A surface Al atom (bonded to 5 O; 2.4 Å below the adsorbate-free surface's top heavy atom) beside intact adsorbed AlCl3 on bare amorphous Al2O3 (coverage 0.90 per nm²) was studied in HSE06 ΔSCF on r2SCAN+rVV10 geometries (remark: its lab check passed, but had no case like this; one small patch, and a learned potential made the glass; partly dissociated, with a bond stretched by over 18%; its calibration, in a metal, may not carry over; a bond of the surface opens), where its Al 2p3/2 binding energy (referenced to the vacuum level of the adsorbate-free surface, calibrated to one measured line) equals 80.44 eV. A surface Al atom (bonded to 3 N, and to N of the adsorbate; 1.7 Å below the adsorbate-free surface's top heavy atom) beside intact adsorbed HNMe2 on AlN(0001) with 3/4 ML of F (1 ML = one per top-layer Al atom) (surface coverage 1.00 nm⁻²) was studied in PBEsol ΔSCF on r2SCAN+rVV10 geometries (remark: its lab check passed, but had no case like this; the slab has an unscreened polarization field; the slab's own field lowers the top's lines by roughly 0.55 eV against the substrate's; its calibration, in a metal, may not carry over; a bond of the surface opens), where its Al 2p3/2 binding energy (referenced to the vacuum level of the adsorbate-free surface, calibrated to one measured line) equals 79.97 eV.